Task: estimate the PBE0-D3(BJ) on r2SCAN+rVV10 geometries result for the reaction Si-O + HCl → Si-Cl + H-O of one molecule with one Si-O bond in amorphous MgSiO3 (at one 1.6 Å bond picked as typical, with the attacked Si bonded to 4 O, and the leaving O to 1 Si and 2 Mg at angles of 103° and 137° to the bond) (remark: a learned potential made the glass).
Answer: calculated zone-center band gap of the bare supercell before adding the molecule 6.10 eV

Q: What does r2SCAN+rVV10 give for bilayer H-WTe2 with 3R-type AbA BcB stacking (sites lettered from the bottom, anions in capitals)?
A: The van der Waals gap (distance between facing atomic planes) is 3.593 Å, the rigid-layer shear mode frequency is 12.7 cm⁻¹ and the rigid-layer breathing mode frequency is 20.9 cm⁻¹.

Q: What does r2SCAN give for an O atom (bonded to 2 In and 1 Ga; 3.83 Å from the defect) at an O vacancy (charge +2; the missing O was bonded to 1 In and 2 Ga; nearest metals Ga at 2.0 Å, Ga at 2.3 Å, In at 2.5 Å, Ga at 2.9 Å and Ga at 3.1 Å) in amorphous indium gallium oxide with an atomic In:Ga ratio of 1:2 (remark: not checked against measurements; a learned potential made the glass; without the cell's charged background, about 0.2 eV higher per unit of positive charge; with the core hole its sign may differ)?
A: The initial-state chemical shift of the O 1s binding energy from its mean in the defect-free film is 0.30 eV and the defect-induced initial-state shift in the O 1s binding energy of the same atom is 0.22 eV.

Task: estimate the ωB97X-D3(BJ) result for the gas-phase abstraction Rh(acac)3 + CH3 → Rh(CH3C(O)CHC(CH2)O)(acac)2 + CH4 (acac: acetylacetonate).
Answer: Hirshfeld stockholder charge on the first product's rhodium atom 0.56 e, interatomic distance R(C-H) of the newly created bond in the second product 1.10 Å, second-product Mayer bond order for the newly created C–H bond 1.00 and Hirshfeld charge at the C center of the second product -0.17 e

Q: What does B3LYP-D4/C-PCM give for Int2 (GaCl2(H2O)-AsH2 + HCl, Ga–As cleavage, GaAs cluster model, aq.) (3 further explicit waters, etchant at 1 mol/L, its parts already together, a path on which the metal first binds the new group; at this point: with the bond whole and a new group other than water on the metal)?
A: The length of the Ga–As bond to the leaving group is 2.719 Å.

Q: What does HSE06 give for a C-on-N substitution neighboring a Sc-on-Al substitution in wurtzite aluminum nitride (in its lowest form at each charge) (remark: a doubtful electronic state; its two charges lie on unlike sites or axes; not checked against measurements)?
A: The (+3/0) charge transition level above the VBM at -1.5% hydrostatic volume change is 0.453 eV, the (+3/0) charge transition level above the VBM at +1.5% hydrostatic volume change is 0.515 eV, the (+3/0) charge transition level above the VBM at -2% biaxial strain in the (001) plane is 0.606 eV, the (+3/0) charge transition level above the VBM at +2% biaxial strain in the (001) plane is 0.385 eV, the (+3/0) charge transition level above the VBM at -1% strain under uniaxial stress along [100], most favorable defect orientation is 0.525 eV and the (+3/0) charge transition level above the VBM at +1% strain under uniaxial stress along [100], most favorable defect orientation is 0.471 eV.

Task: estimate the r2SCAN+rVV10 result for the reaction N-H* + AlHMe2 → N-AlMe2* + H2 (first ligand exchange) on (0001)-oriented beta-Si3N4 with surface concentrations of 6.0 NH2/nm2 and 6.0 NH/nm2 (1.50 nm² cell).
Answer: slab HOMO energy vs. vacuum before reaction -4.24 eV, E_LUMO − E_vac of the slab before reaction -0.54 eV and outward dipole change Δμ per cell (TS − initial surface) -0.54 e Å

Q: What does r2SCAN ΔSCF give for a hydroxyl's O at interstitial H (charge -1; with two electrons trapped on metals) in amorphous indium gallium oxide with an atomic In:Ga ratio of 1:1 (remark: a learned potential made the glass; without the cell's charged background, about 0.2 eV higher per unit of positive charge; some sites may ionize in a larger cell; some sites aren't minima in HSE06; most sites include a lasting rearrangement of the glass; most sites are probably less stable than at charge +1)?
A: The O 1s core-level shift (CLS) averaged over 32 sites and referenced to the mean O binding energy in the defect-free film is 1.02 eV, the XPS binding-energy shift of O 1s from the oxygen average in the defect-free film (lowest value among 32 sites) is 0.13 eV, the O 1s core-level binding energy shift relative to the O average in the defect-free film (maximum over 32 sites) is 2.22 eV, the average O 1s binding energy shift of the 3 O atoms coordinated by 2 Ga, with respect to the O average in the defect-free film is 1.33 eV, the ΔBE(O 1s) vs. the defect-free film's O mean, avg. of the 9 sites bonded to 2 In + 1 Ga is 1.16 eV and the average O 1s binding energy shift of the 7 O atoms coordinated by 3 In, with respect to the O average in the defect-free film is 1.02 eV.